Calculated properties

Within r2SCAN+rVV10, BiTlPt2Ra6 [Pmn21, no. 31] is found to have a ΔE_f of -0.66 eV per atom.